| Crystal | Space group | System | Functional | Remark | Result | measured |
|---|---|---|---|---|---|---|
| CuSe (cupric selenide) | F-43m, #216 | (110) slab, 5.7 Å film | r²SCAN | - | surface energy 0.56 J/m2 | - |
| C14 Laves phase ZrRu2 | - | (10-10) slab, 8.9 Å film | r²SCAN | - | density of states within about 0.2 eV of the Fermi level 1.325 states/eV per atom | - |
| NaC (disodium acetylide) | I41/acd, #142 | (110) slab, 7.1 Å film | PET-OMAD-S (machine-learned potential) | - | surface energy 0.45 J/m2 | - |
| Mn2P (dimanganese phosphide) | P-62m, #189 | As atom occupying a P lattice site (site 2 of 2), 16.7% As | DFT-LDA | - | density of states within about 0.4 eV of the Fermi level 1.030 states/eV per atom; spin polarisation near the Fermi level 18.86 %; net spin moment of the cell 19.89 μB; largest spin moment on one atom 2.593 μB | - |
| Al3BN4 | - | ultrathin sheet | PBE+D3 | - | ionization energy 5.49 eV | - |
| ordered Sn0.5Ge0.5Si2N4 | Pm, #6 | neutral Si vacancy (site 1 of 4), 28-atom cell | r²SCAN | - | net spin moment of the cell 4 μB; largest spin moment on one atom 0.800 μB | - |
| ordered In0.25Ga0.75Te | - | ultrathin sheet | r²SCAN | - | mean distance to the nearest neighbour 2.601 Å; height between the outermost atoms 5.235 Å; lattice constant a 4.149 Å; lattice constant b 7.192 Å; mean distance from In to its 4 nearest neighbours 2.764 Å; mean distance from Ga to its 4 nearest neighbours 2.642 Å | - |
| LiBiCl4 | C2/m, #12 | ultrathin sheet, 2 layers | PBE+D3(BJ) | - | calculated band gap 2.89 eV | - |
| CoPtGeSi | Pmn21, #31 | (100) slab, 5.2 Å film | GGA-PBEsol | - | density of states within about 0.2 eV of the Fermi level 0.616 states/eV per atom | - |
| beta-triniobium octabromide | - | ultrathin sheet, 3 layers | PBE+D3(BJ) | - | cleavage energy 0.37 J/m2 | - |
| ordered Sb2Se1.5Te1.5 | Pm, #6 | - | DFT-LDA | doubtful: it includes the strain energy of another functional's geometry | formation energy -0.12 eV/atom | - |
| TiTaCN | R3m, #160 | - | GGA-PBEsol | - | density of states within about 0.2 eV of the Fermi level 0.326 states/eV per atom; mean Fermi velocity 6.861 10⁵ m/s | - |
| CdTiCl6 | C2, #5 | - | PET-MAD-S 1.6+D3(BJ) (machine-learned potential) | - | volume 25.0 Å³/atom | - |
| LiCuInGaO4 | P3m1 | - | r²SCAN | doubtful: it includes the strain energy of another functional's geometry | formation energy -1.59 eV/atom | - |
| TaPtS4 | - | sheet | PET-OMAD-S (machine-learned potential) | - | highest zone-centre vibration of the computed cell 342.1 cm⁻¹ | - |
| ZnSe (zinc monoselenide) | P42/mnm, #136 | - | SevenNet-l3i5 (machine-learned potential) | - | formation energy -0.66 eV/atom | ZnSe (α, F-43m): formation enthalpy -157.8 kJ/mol (298.15 K, second-law evaluation, uncertainty 13, torsion-effusion vapour pressure) |